DFT results

wurtzite Ga0.75Sc0.25N with B on 2.08% of the cation sites (stress-free, one quasi-random Ga35Sc12BN48 cell) was studied in r2SCAN+rVV10 (remark: not checked against measurements), where its a-axis lattice parameter equals 3.256 Å and its unit-cell edge c equals 5.164 Å.
surface decomposition of CH3C(CH)N* to CH3C(C)N* + H* on the Al termination of Al3Ta(110) was studied in optB88-vdW//rev-vdW-DF2 (remark: the same calculation in rev-vdW-DF2 missed its lab check; no saddle, as the path falls straight to the products), where its ΔE_max of the proposed path vs. adsorbed reactant equals 1.46 eV.
An O atom (bonded to 3 In and 1 Zn at 2.02 to 2.52 Å) in amorphous multicomponent oxide with In, Ga and Zn cations in a mole ratio of 2:1:1 (pristine, quenched model 2) was studied in LAK on r2SCAN geometries (remark: such values missed their lab check; a learned potential made the glass), where its ¹⁷O NMR quadrupolar coupling parameter C_Q equals 3.01 MHz.
The reaction SiH2* → Si* + H2(g) (elimination from an adsorbed fragment; the group's H leaves with one of its own H atoms) bridging the two atoms of one dimer (Ge and Ge) on 2×1-reconstructed Ge(001), otherwise H-terminated (2.56 nm² slab cell) was studied in rev-vdW-DF2//r2SCAN+rVV10 (remark: not checked against measurements; a higher saddle may lie on the way; the saddle covers only part of the step), where its activation energy barrier (E_a) equals 1.62 eV and its reverse barrier from the adsorbed products equals 0.51 eV.
the gas-phase dissociative electron attachment e⁻ + MoCp(allyl)(CO)2 → Mo(allyl)(CO)2⁻ + Cp was studied in PBE0-D3(BJ)//ωB97X-D3(BJ) (remark: not checked against measurements), where its thermochemical threshold at 0 K equals 2.96 eV.
Within transition-state theory on HSE06-D3(BJ)//r2SCAN+rVV10, the reaction [C2HN3]H* + RuO4 → [C2HN3]ORuO2(OH)* at a full inhibitor layer of 1,2,4-triazole (bound by triazole + NH2* → C2H2N3* + NH3; 3.4 per nm²) on amorphous Si3N4 with 4.3 NH2 and 4.3 NH per nm² (1.16 nm² cell, gas at 10 Pa) (remark: not checked against measurements; its edge-sharing tetrahedra may be unusually reactive; one patch of a glass that a learned potential made; the slab has a lower form; with estimated vibrations) is found to have an Arrhenius activation energy for reaction from the adsorbed state (250 °C) of 1.17 eV, a log10 k_fwd (k_fwd in s⁻¹, adsorbed reactant) at 250 °C of 0.4, a log k_b (base 10, backward reaction, s⁻¹) at 250 °C of -16.7 and a base-10 logarithm of the reactive sticking coefficient, 250 °C of -9.9.
Ti2InC MAX phase was studied in RPBE + Boltzmann transport (remark: the same calculation in r2SCAN missed its lab check), where its electron mean free path in the a direction at 295 K, as the ρλ product over the electron-phonon resistivity equals 16.3 nm, its λ_c at 295 K, electron mean free path from (ρλ)_c/ρ_ph,c equals 17.7 nm, its current-weighted electron MFP along a at 295 K equals 18.2 nm and its current-weighted electron MFP along c at 295 K equals 17.9 nm.
the gas-phase reaction Te(OtBu)2 → Te(OH)(OtBu) + Me2C=CH2 was studied in ωB97M-V//PBE0-D3(BJ) (remark: not checked against measurements), where its ΔH_298K for the reaction equals 69.4 kJ mol⁻¹, its Gibbs energy change on reaction at 298 K and 1 bar equals 11 kJ mol⁻¹, its Gibbs energy change on reaction at 500 K and 1 bar equals -31 kJ mol⁻¹ and its Gibbs energy change on reaction at 700 K and 1 bar equals -72 kJ mol⁻¹.
Within PBE0-D3(BJ), the gas-phase reaction Cd(NEt2)2 → Cd(NEt2) + NEt2 is found to have a r(Cd-N), leaving ligand, reactant geometry of 2.005 Å, a total bond order to the leaving ligand (Wiberg-Mayer analysis) of 0.52, a relaxed stretching force constant of the bond being broken of 245 N/m, a Bader charge of the leaving ligand in the reactant of -0.50 e and a vertical electronic dissociation energy (unrelaxed fragments) of 239 kJ mol⁻¹.
Within a mean-field microkinetic model on optB88-vdW//rev-vdW-DF2 (worse than guessing on published processes), thermal ALD of Mo on Mo(110) from Mo(N(CH3)2)4, then O2, then H2 (doses: 10 Pa for 2 s then 100 Pa for 10 s then 100 Pa for 10 s, with 5 s purges) (remark: this model missed its lab check; the model has no sink for the precursor's carbon, so any that stays limits growth; saturation is unsure, as dense layers rebuild the surface; no growth of Mo, with solid MoO2 favoured; that may be false, as this functional puts deposition too far uphill) is found to have a net GPC (Mo, 100 °C) of 0.00 atoms/nm², a net GPC (Mo, 200 °C) of 0.00 atoms/nm², a net GPC (Mo, 300 °C) of 0.00 atoms/nm² and a net GPC (Mo, 400 °C) of 0.015 atoms/nm².
A B_i center in tetragonal BTO in P4mm, No. 99 was studied in HSE06 hybrid DFT (remark: the perfect host is probably unstable at 0 K; a lower state may be missing; this method missed its lab check), where its most positive stable charge equals 3 e and its lowest stable defect charge state equals 0.00 e.
Si (silicon) in Fd-3m, No. 227 (constant hydrostatic P = −2 GPa, tension ∥ [111], other σ_ij relaxed, σ and ε referenced to the state under P alone) was studied in r2SCAN meta-GGA, where its ε_trans (⊥ load, ⊥ [1-10]) at ε_axial = +1% equals -0.1 %, its ε_trans (⊥ load, ⊥ [1-10]) at ε_axial = +2.5% equals -0.4 %, its ε_trans (⊥ load, ⊥ [1-10]) at ε_axial = +5% equals -0.6 %, its ε_trans (⊥ load, ⊥ [1-10]) at ε_axial = +7.5% equals -0.9 %, its ε_trans (⊥ load, ⊥ [1-10]) at ε_axial = +10% equals -1.0 % and its ε_trans (⊥ load, ⊥ [1-10]) at ε_axial = +12.5% equals -1.1 %.
Within transition-state theory on PBEsol with r2SCAN+rVV10's prefactor, a single Cu adatom at a step along the close-packed direction of Cu(100) (remark: the same calculation in r2SCAN+rVV10 missed its lab check on barriers) is found to have a hop-over (roll-over) step-descent rate per path at 25 °C of 0.0024 s⁻¹, a hop-over (roll-over) step-descent rate per path at 100 °C of 2.8 s⁻¹, a hop-over (roll-over) step-descent rate per path at 250 °C of 8400 s⁻¹ and a hop-over (roll-over) step-descent rate per path at 400 °C of 710000 s⁻¹.
Within optB88-vdW//rev-vdW-DF2, a (1 1 1)-oriented surface of Rh2Si in Pnma, No. 62 (outer planes as cut: Rh/Rh/Rh/Rh at depths of 0.0/0.2/0.3/0.5 Å, axes: 5.5 × 3.9 × 7.4 Å) (remark: not checked against measurements) is found to have a surface energy γ (at mid-range chemical potentials) of 2.51 J/m^2.
Within scalar-relativistic ωB97M-V, an isolated pair of neutral Zr and Ag atoms (lowest electronic state found, classical scattering by the repulsive part of the potential, by centre-of-mass energy) (remark: not checked against measurements) is found to have a momentum transfer cross-section σ_mt at a collision energy of 100 eV of 4.80 Å², a momentum transfer cross-section σ_mt at a collision energy of 300 eV of 3.09 Å², a momentum transfer cross-section σ_mt at a collision energy of 1000 eV of 1.79 Å² and a momentum transfer cross-section σ_mt at a collision energy of 3000 eV of 0.956 Å².
Within PBEsol (partly with r2SCAN force constants) + T-matrix and Boltzmann transport, an Ir_Si center in 3C-silicon carbide in F-43m, No. 216 (charge state +1, free-carrier scattering neglected, defect concentration 1 × 10²⁰ cm⁻³, T = 300 K, RTA) (remark: the same calculation in r2SCAN missed its lab check on dopants that give free carriers; the defect's scattering is probably a little low; from a small supercell, whose images affect the defect strongly) is found to have a phonon frequency f_50 at 50% of the accumulated κ_ph of 6.3 THz and a phonon mean-free-path threshold below which 50% of heat conduction occurs of 93 nm.
gaseous RhH2Cl (name: chlorodihydridorhodium) was studied in CCSD(T)//ωB97X-D3(BJ) (remark: not checked against measurements; a species has a lower, rearranged form), where its vertical ionization potential equals 9.49 eV, its EA_v equals 1.31 eV and its adiabatic EA equals 2.42 eV.
A C_P center in GaP (gallium phosphide) (q = -1, without phonon-carrier scattering) was studied in PBEsol (partly with r2SCAN force constants) + T-matrix and Boltzmann transport (remark: the same calculation in r2SCAN missed its lab check on dopants that give free carriers; the defect's scattering is probably a little low), where its κ_ph (T = 300 K, n_def = 1 × 10¹⁷ cm⁻³) equals 96.9 W/m-K, its lattice thermal conductivity at room temperature for a defect concentration of 1 × 10¹⁸ cm⁻³ equals 96.5 W/m-K, its κ_ph (T = 300 K, n_def = 1 × 10¹⁹ cm⁻³) equals 92.7 W/m-K, its 300 K lattice thermal conductivity at a defect density of 1E20 cm-3 equals 70.8 W/m-K and its phonon thermal conductivity at room temperature and a defect density of 1 × 10²¹ cm⁻³ equals 34.7 W/m-K.
the gas-phase reaction Ta((CH3)3CN)(N(CH3)2)3 → TaH((CH3)3CN)(N(CH3)2)2 + CH3NCH2 was studied in ωB97M(2)//PBE0-D3(BJ) (remark: the same calculation in ωB97M-V missed its lab check on main-group barriers; the saddle lies below the separated products), where its ΔH‡_298 (single step) equals 182.8 kJ mol⁻¹.
Within transition-state theory on r2SCAN+rVV10, bis(cyclopentadienyl)dihydridomolybdenum adsorbed on amorphous SiO2 with 4.1 OH per 100 Å² of surface (lateral cell area: 1.45 nm²) (remark: not checked against measurements; one patch of a glass that a learned potential made; the slab has a lower form) is found to have an Arrhenius E_des for intact molecular desorption at 250 °C of 1.12 eV, a log10 of the pre-exponential for desorption of the adsorbed molecule without reaction, in s⁻¹, at 250 °C of 17.3, a log10(k_des/s⁻¹) for molecular desorption at 150 °C of 3.9, a log10(k_des/s⁻¹) for molecular desorption at 250 °C of 6.5, a log10(k_des/s⁻¹) for molecular desorption at 350 °C of 8.2 and a log10(k_des/s⁻¹) for molecular desorption at 450 °C of 9.4.
boron-doped wurtzite AlN (16.7% of cation sites) ((0001)-oriented film at +2% biaxial strain, single Al40B8N48 special quasirandom structure, monodomain) was studied in r2SCAN+rVV10, where its clamped-ion piezoelectric stress constant e33 equals -0.36 C/m2, its ionic contribution to the piezoelectric coefficient e33 equals 2.19 C/m2 and its clamped-ion component C33 of the elastic tensor equals 481 GPa.
Within BEEF-vdW on rescaled rev-vdW-DF2 geometries, As in place of one Si atom 0.4 Å below the Sc-terminated ScSi(010) surface (axes c < a < b) (remark: the same calculation in rev-vdW-DF2 missed its lab check on pure metals) is found to have a ΔE_sub (As from AsH3(g) − 3/2 H2(g), Si to Si(s)) of -1.10 eV and an E_seg (vs. equivalent site 5.4 Å deep, negative when this site is preferred) of -0.19 eV.
Within one-shot HSE06 on r2SCAN+rVV10 orbitals and geometries, a freestanding (010)-oriented ZrO2 thin film 6 cation layers thick, cut from the ferroelectric orthorhombic Pca2_1 phase (polar axis: c, adsorbed NH3: 1 per face, cell area: 27 Å²) (remark: not checked against measurements; sensitive to the arrangement of H; the k-mesh can miss a band edge) is found to have an E_vac − E_CBM(bulk) averaged over both faces of 0.80 eV.
the isolated neutral Pd–Ir diatomic system (collision: head-on, energy: CM frame, electronic state: lowest found) was studied in scalar-relativistic Hartree-Fock (remark: not checked against measurements; lacks spin-orbit coupling, which matters here), where its r_min(E = 1 eV) equals 2.142 Å, its r_min(E = 3 eV) equals 1.977 Å, its r_min(E = 10 eV) equals 1.720 Å, its r_min(E = 30 eV) equals 1.469 Å and its r_min(E = 100 eV) equals 1.199 Å.